DFT results

RPBE at r2SCAN's lattice predicts that the germanium–oxygen complex (Ge(Ga)–O(N)) in GaN (q = 0, point group Cs) has a mean distance from O to 3 Ga neighbours (for the defect's O) of 1.897 Å.